Computed values

α-cristobalite SiO2(101) with 4.9 single silanols per nm², reaction O-SiH3* + NH2 → O-SiH2* + NH3 (hydrogen abstraction by a radical; following O-H* + SiH3(NiPr2) → O-SiH3* + HNiPr2; the grafted Si is bonded to one O of the surface), 1.63 nm² cell
functional: r2SCAN+rVV10
remark: not checked against measurements; depends by tenths of an eV on whether the radical is hydrogen-bonded; depends on whether the radical takes a hydrogen bond
activation barrier (from the adsorbed state): 0.22 eV
transition-state energy (relative to the separated reactants): -0.26 eV
reverse barrier (from the adsorbed products): 1.04 eV
overall barrier (largest rise from any state to a later one, desorption included): 0.58 eV

β-Si3N4(0001) with 6.0 NH2 and 6.0 NH per nm², reaction N-H* + RuCp2 → N-Ru(C5H5)* + CpH (first ligand exchange), 1.50 nm² cell
functional: r2SCAN+rVV10
remark: this method missed its lab check on barriers
activation barrier (from the adsorbed state): 2.60 eV
transition-state energy (relative to the separated reactants): 2.02 eV
reverse barrier (from the adsorbed products): 0.60 eV
overall barrier (largest rise from any state to a later one, desorption included): 3.30 eV

amorphous HfO2 with 6.7 OH per nm², reaction O-H* + GeH4 → O-GeH3* + H2, 1.19 nm² cell
functional: HSE06-D3(BJ)//r2SCAN+rVV10
remark: r2SCAN+rVV10 missed its lab check on barriers; one patch of a glass that a learned potential made
activation barrier (from the adsorbed state): 1.59 eV
transition-state energy (relative to the separated reactants): 1.06 eV

Si(111), with one H on each top Si atom, etch step (*Si)GeH2(OH) → *Si(OH) + GeH2(g) (GeH2 leaving), 1.15 nm² cell
functional: r2SCAN+rVV10
remark: this method missed its lab check on barriers; the products lie above the transition state; the saddle covers only part of the step
activation barrier: 1.21 eV
overall barrier (largest rise from any state to a later one, desorption included): 1.67 eV

In0.5Ga0.5P(110) clean surface, reaction AsH3(g) → AsH2* + H* (dissociative adsorption; AsH2 goes to the Ga atom and H to the P atom) at two bonded surface atoms (bare Ga and bare P), surface supercell of 1.36 nm²
functional: RPBE//r2SCAN+rVV10
remark: r2SCAN+rVV10 missed its lab check on barriers; one random arrangement of the alloy
activation barrier (from the adsorbed state): 0.98 eV
transition-state energy (relative to the separated reactants): 0.93 eV
reverse barrier: 1.29 eV

NiAl(110) bearing 4.3 Cl per nm² on the terrace, etch step *NiCl + *Cl → NiCl2(g) (the Ni is an adatom, and takes Cl from the terrace), cell area 0.92 nm²
functional: RPBE//r2SCAN+rVV10
remark: not checked against measurements; its electronic state is in doubt
activation barrier (from the start of the path): 0.27 eV

clean ruthenium (0001) surface, reaction PhCOOH → C7H5O2* + H* (by C-H scission; PhCOOH = benzoic acid), supercell area of 1.01 nm²
functional: optB88-vdW//r2SCAN+rVV10
remark: r2SCAN+rVV10 missed its lab check on barriers
activation barrier (from the adsorbed state): 0.91 eV
transition-state energy (relative to the separated reactants): -1.66 eV

otherwise clean 1 ML Ge/Si(001)-(2×1), reaction SiH2Cl* → SiH2* + Cl* (decomposition of an adsorbed fragment; the group's Cl moves to a surface Ge atom that is three or more bonds from its site, and its Si atom bonds to a surface Ge atom that is two bonds from its site) at the two atoms of one dimer (Ge-SiH2Cl and Ge-Cl), surface supercell of 2.36 nm²
functional: r2SCAN+rVV10
remark: this method missed its lab check on barriers; a state with two lone dangling bonds may have a lower, spin-polarized form
activation barrier: 0.87 eV
reverse barrier: 0.57 eV

bare Cu(111), reaction 2 C6H5S* → (C6H5S)2 at a full inhibitor layer of benzenethiol (bound by PhSH → C6H5S* + ½ H2; 5.4 per nm²), 1.48 nm² cell
functional: r2SCAN+rVV10
remark: this method missed its lab check on layers' densities and losses; from a constrained structure, not a true saddle
activation barrier: 1.97 eV

bare InP(110), etch step *In + *PH2 + HCl(g) → *In-Cl + PH3(g) (HCl turning PH2 into PH3; once the site has reacted with 2 HCl), 1.47 nm² cell
functional: r2SCAN+rVV10
remark: not checked against measurements; a higher saddle may lie on the way; the barrier may be largely the molecule's release from another site; the reference surface relaxed to a lower form
activation barrier (from the adsorbed state): 0.67 eV
transition-state energy (relative to the separated reactants): -0.09 eV
reverse barrier (from the adsorbed products): 0.31 eV

bare Co(0001), reaction C2H3O2* → C2H3O* + O* at a full inhibitor layer of acetic acid (bound by AcOH → C2H3O2* + ½ H2; 6.8 per nm²), 1.47 nm² cell
functional: RPBE//r2SCAN+rVV10
remark: r2SCAN+rVV10 missed its lab check on layers' densities and losses; other bonds change too
activation barrier: 1.52 eV

bare TiN(100), reaction Ru(EtCp)2 → C14H17Ru* + H* (by C-H scission, on the surface's metal atoms; Ru(EtCp)2 = bis(ethylcyclopentadienyl)ruthenium) at a full inhibitor layer of butanethiol (bound by BuSH → C4H9S* + ½ H2; 5.6 per nm²), 1.78 nm² cell
functional: optB88-vdW//r2SCAN+rVV10
remark: not checked against measurements; from a constrained structure, not a true saddle; its electronic state is in doubt; the inhibitors move aside, over an unknown barrier; the reference layer relaxed to a lower form
activation barrier (from the adsorbed state): 4.19 eV

Ge(110) surface with each topmost Ge atom bonded to one H atom, etch step (*Ge)(*GeH)2GeH + NH3(g) → (*Ge)(*GeH)GeH(NH2) + *GeH2 (NH3 breaking the Ge-Ge chain bond), in-plane cell area of 1.36 nm²
functional: HSE06-D3(BJ)//r2SCAN+rVV10
remark: r2SCAN+rVV10 missed its lab check on barriers
activation barrier (from the adsorbed state): 1.96 eV
transition-state energy (relative to the separated reactants): 1.80 eV
reverse barrier: 0.56 eV
overall barrier (largest rise from any state to a later one): 1.96 eV

Si(001)-(2×1) with H on the surrounding sites and one subsurface Sn atom right under the reaction site, reaction SiHCl3(g) → SiHCl2* + Cl* (dissociative adsorption) at the two atoms of one dimer (bare Si and bare Si), surface supercell of 2.36 nm²
functional: RPBE//r2SCAN+rVV10
remark: r2SCAN+rVV10 missed its lab check on barriers
activation barrier (from the adsorbed state): 0.27 eV
transition-state energy (relative to the separated reactants): 0.44 eV
reverse barrier: 2.00 eV
overall barrier (largest rise from any state to a later one): 0.44 eV

H-covered AlN(0001), reaction GaCH3(g) + H* → GaH(CH3)* (insertion in a surface bond) at a surface Al atom, H on three top atoms in four, 1.00 nm² cell
functional: rev-vdW-DF2//r2SCAN+rVV10
remark: not checked against measurements; the saddle may be that of another motion
activation barrier (from the adsorbed state): 1.41 eV
transition-state energy (relative to the separated reactants): -1.12 eV

adsorbate-free Pt(111), reaction Ru(dmbd)(CO)3 → Ru(dmbd)(CO)2* + CO* (dissociative adsorption; dmbd = 2,3-dimethylbutadiene), surface supercell of 1.07 nm²
functional: rev-vdW-DF2//r2SCAN+rVV10
remark: r2SCAN+rVV10 missed its lab check on barriers; its electronic state is in doubt
activation barrier (from the adsorbed state): 0.13 eV
transition-state energy (relative to the separated reactants): -2.27 eV
reverse barrier: 0.72 eV